Simulation summary

Rb2K4Zn2O5 (space group #12)
functional: DFT (r2SCAN)
average electron effective mass: 0.45 m0

Li2AuGa (space group F-43m)
functional: DFT (r2SCAN)
calculated band gap including spin-orbit coupling: 0.00 eV

Y3MgIn4Te8 (space group R-3m)
functional: r2SCAN+rVV10
interband ε_2 at 0.5 eV: 6.2
interband ε_2 at 0.75 eV: 2.1
interband ε_2 at 1 eV: 1.9
interband ε_2 at 1.25 eV: 2.0
interband ε_2 at 1.5 eV: 3.0
interband ε_2 at 2 eV: 3.7

TiMnSi (space group #189)
functional: DFT (r2SCAN)
⟨V_Bader⟩(Ti): 10.6 Å^3
⟨V_Bader⟩(Mn): 13.3 Å^3
⟨V_Bader⟩(Si): 19.0 Å^3